{"formula": "TbAl4", "sg": "Imma", "case": "-3% biaxial strain in the (001) plane, other dimensions held", "xc": "MACE-MPA-0 (machine-learned potential)", "energy relative to the unstrained cell [meV/atom]": 21.18, "mean in-plane stress, positive in tension [GPa]": -6.428}
{"formula": "TiSTe", "case": "2D form, +1.5% uniaxial strain in its plane, at right angles to a shortest lattice vector", "xc": "revPBE", "work function [eV]": 5.0}
{"formula": "ZrRuNiSi2", "sg": "I-4m2", "xc": "PET-OMat-S (machine-learned potential)", "volume [Å³ per atom]": 15}
{"formula": "ScYAl2N4", "sg": "Pm", "xc": "GGA-PBE", "mean distance from the Y site to its 4 nearest neighbours [Å]": 2.246}
{"formula": "H2ZnO2", "case": "2D form, +2% biaxial strain in its plane", "xc": "HSE", "ionization potential [eV]": 5.1}
{"formula": "InGa3Se3S", "sg": "P3m1", "case": "at 4.5 GPa", "xc": "HSE06@PBE", "calculated smallest direct gap [eV]": 1.464}
{"formula": "In2PAs", "sg": "P-4m2", "xc": "GFN1-xTB (tight binding)", "volume [Å³ per atom]": 27}
{"formula": "Mg3CTe", "sg": "Pm-3m", "case": "+1.2% biaxial strain in the (001) plane", "xc": "GW (G0W0 from PBE)", "calculated smallest direct gap [eV]": 1.103}